Simulation summary

We ran r2SCAN on HSE06 geometries on the B_C-H_i complex in 3C-silicon carbide (3C polytype, charge +1, spin 1/2, about C2v symmetry, nucleus: C with 4 Si at 1.88 to 1.90 Å, 3.1 Å from the atom with the most spin, mean of 2 alike) (remark: probably depends on the cell's size; in a test radical the isotropic part was over 25% off the all-electron value) and found that its carbon-13 contact hyperfine coupling is 12.2 MHz and its axial component b of the carbon-13 hyperfine tensor (A∥ = a + 2b) is 7.14 MHz.
We ran HSE06 on the point defect Ru_C in cubic diamond (carbon) (charge -1, spin 1/2, about C3v symmetry, nucleus: C with 4 C at 1.50 to 1.56 Å and 1 Ru at 2.47 Å, 2.47 Å from the atom with the most spin, mean of 3 alike) and found that its carbon-13 contact hyperfine coupling is -9.97 MHz, its axial component b of the carbon-13 hyperfine tensor (A∥ = a + 2b) is -0.70 MHz, its ∫(ρ↑ − ρ↓) dV over the atom's Voronoi cell is 0.008 electrons, its atomic s spin population ρs (PAW sphere) is -0.002 electrons and its p-orbital spin population in the atom's PAW sphere is -0.007 electrons.